Computed values

intermetallic Ta5VMo4 in P4/mmm, No. 123 by SevenNet-0 (machine-learned potential) -> elastic constant C44 34.86 GPa, Poisson's ratio (Hill average) 0.417, longitudinal speed of sound in a polycrystal 4.614 km/s, transverse speed of sound in a polycrystal 1.736 km/s, elastic Debye temperature 229.4 K
intermetallic ScPtAgIn in F-43m, No. 216 by DFT-PBEsol -> elastic constant C44 68.96 GPa, Poisson's ratio (Hill average) 0.377
Ta4V5WC5 (tantalum vanadium tungsten carbide) in P3m1, No. 156 by PET-OMAD-S (machine-learned potential) -> elastic constant C44 70.24 GPa, Poisson's ratio (Hill average) 0.310
intermetallic Nb2V3Al in R-3m, No. 166 by PET-MAD-S 1.6 (machine-learned potential) -> elastic constant C44 66.55 GPa, Poisson's ratio (Hill average) 0.336, longitudinal speed of sound in a polycrystal 5.689 km/s, transverse speed of sound in a polycrystal 2.825 km/s, elastic Debye temperature 378.3 K
Sc5PSe4 in I4/m, No. 87 by PET-OMAD-S (machine-learned potential) -> elastic constant C44 29.17 GPa, Poisson's ratio (Hill average) 0.272, longitudinal speed of sound in a polycrystal 5.568 km/s, transverse speed of sound in a polycrystal 3.117 km/s, elastic Debye temperature 384.7 K
In2Al5P3Sb4 in R3m, No. 160 by MACE-MPA-0 (machine-learned potential) -> elastic constant C44 21.08 GPa, Poisson's ratio (Hill average) 0.324, Vickers hardness (empirical estimate) 3.660 GPa
intermetallic BaPdNiGa in R3m, No. 160 by MACE-MPA-0 (machine-learned potential) -> elastic constant C44 11.51 GPa, Poisson's ratio (Hill average) 0.326, longitudinal speed of sound in a polycrystal 3.377 km/s, transverse speed of sound in a polycrystal 1.716 km/s, elastic Debye temperature 200.9 K
SrRh2Zn2 in I4/mmm by MACE-MPA-0 (machine-learned potential) -> elastic constant C44 36.54 GPa, Poisson's ratio (Hill average) 0.337, longitudinal speed of sound in a polycrystal 3.894 km/s, transverse speed of sound in a polycrystal 1.929 km/s, elastic Debye temperature 238.1 K
Hf2TiSiC4 in P3m1, No. 156 by MACE-MPA-0 (machine-learned potential) (remark: doubtful: it relaxed to a cell whose proportions differ from the given one's by over 8%) -> elastic constant C44 45.68 GPa, Poisson's ratio (Hill average) 0.407, longitudinal speed of sound in a polycrystal 4.937 km/s, transverse speed of sound in a polycrystal 1.950 km/s, elastic Debye temperature 275.1 K
Mg2Ge3O8 in P63mc, No. 186 by SevenNet-l3i5 (machine-learned potential) -> elastic constant C44 49.86 GPa, Poisson's ratio (Hill average) 0.296
Ba4Ir2O9 in P-3m1 by MACE-MPA-0 (machine-learned potential) -> elastic constant C44 44.71 GPa, Poisson's ratio (Hill average) 0.267, longitudinal speed of sound in a polycrystal 4.284 km/s, transverse speed of sound in a polycrystal 2.415 km/s, elastic Debye temperature 311.3 K
In4GaAs5 (indium gallium arsenide) in I-4, No. 82 by DFT-PBEsol -> elastic constant C44 38.07 GPa, Poisson's ratio (Hill average) 0.287, Vickers hardness (empirical estimate) 4.349 GPa, longitudinal speed of sound in a polycrystal 4.169 km/s, transverse speed of sound in a polycrystal 2.278 km/s, elastic Debye temperature 252.0 K
intermetallic Nb2CuZn3 in P63/mmc, No. 194 by MACE-MPA-0 (machine-learned potential) -> elastic constant C44 70.71 GPa, Poisson's ratio (Hill average) 0.308, longitudinal speed of sound in a polycrystal 5.213 km/s, transverse speed of sound in a polycrystal 2.747 km/s, elastic Debye temperature 371.6 K
Ta3Mo2Fe in P4/mmm by EAM (force field) -> elastic constant C44 87.08 GPa, Poisson's ratio (Hill average) 0.332, longitudinal speed of sound in a polycrystal 4.647 km/s, transverse speed of sound in a polycrystal 2.331 km/s, elastic Debye temperature 309.9 K
Ge5C3 in I-42m, No. 121 by PET-OMAD-S+D3(BJ) (machine-learned potential) -> elastic constant C44 131.9 GPa, highest zone-centre vibration of the computed cell 689.7 cm⁻¹, Poisson's ratio (Hill average) 0.212, Vickers hardness (empirical estimate) 15.35 GPa, longitudinal speed of sound in a polycrystal 6.824 km/s, transverse speed of sound in a polycrystal 4.125 km/s
Cu2PSe4 in I-42m, No. 121 by SevenNet-l3i5 (machine-learned potential) -> elastic constant C44 16.25 GPa, Poisson's ratio (Hill average) 0.351, longitudinal speed of sound in a polycrystal 3.239 km/s, transverse speed of sound in a polycrystal 1.553 km/s, elastic Debye temperature 181.0 K
NaLiMnI4 (sodium lithium manganese iodide) in I-4, No. 82 by PBE0-1/3 -> elastic constant C44 3.94 GPa, largest spin moment on one atom 4.684 μB, Poisson's ratio (Hill average) 0.332, longitudinal speed of sound in a polycrystal 1.729 km/s, transverse speed of sound in a polycrystal 0.868 km/s, elastic Debye temperature 83.18 K
intermetallic Pd4Ag5 in I4/mmm, No. 139 by MACE-MPA-0 (machine-learned potential) -> elastic constant C44 57.16 GPa, Poisson's ratio (Hill average) 0.344, longitudinal speed of sound in a polycrystal 3.932 km/s, transverse speed of sound in a polycrystal 1.919 km/s, elastic Debye temperature 250.9 K
Sr2CaAg6 in P6/mmm by PET-OMAD-S (machine-learned potential) -> elastic constant C44 18.92 GPa, Poisson's ratio (Hill average) 0.322, longitudinal speed of sound in a polycrystal 3.227 km/s, transverse speed of sound in a polycrystal 1.655 km/s, elastic Debye temperature 190.0 K
Ti2TaSb (titanium tantalum antimonide) in P4/mmm, No. 123 by SevenNet-0 (machine-learned potential) -> elastic constant C44 25.92 GPa, Poisson's ratio (Hill average) 0.400, longitudinal speed of sound in a polycrystal 4.215 km/s, transverse speed of sound in a polycrystal 1.720 km/s, elastic Debye temperature 219.1 K
RuRh2Pd in P4/mmm by MACE-MPA-0 (machine-learned potential) -> elastic constant C44 154.5 GPa, Poisson's ratio (Hill average) 0.279, longitudinal speed of sound in a polycrystal 5.922 km/s, transverse speed of sound in a polycrystal 3.281 km/s, elastic Debye temperature 447.8 K
Sc3RuAg2 in P4/mmm by PET-OMAD-S (machine-learned potential) -> elastic constant C44 50.48 GPa, Poisson's ratio (Hill average) 0.308, longitudinal speed of sound in a polycrystal 4.763 km/s, transverse speed of sound in a polycrystal 2.510 km/s, elastic Debye temperature 318.0 K
intermetallic Rh4Ni5 in I4/mmm, No. 139 by SevenNet-0 (machine-learned potential) -> elastic constant C44 105.8 GPa, Poisson's ratio (Hill average) 0.383, longitudinal speed of sound in a polycrystal 5.750 km/s, transverse speed of sound in a polycrystal 2.501 km/s, elastic Debye temperature 361.9 K
YZrAs (yttrium zirconium arsenide) in I4/mmm, No. 139 by PET-OMAD-S (machine-learned potential) -> elastic constant C44 57.29 GPa, Poisson's ratio (Hill average) 0.265, longitudinal speed of sound in a polycrystal 4.874 km/s, transverse speed of sound in a polycrystal 2.755 km/s, elastic Debye temperature 328.4 K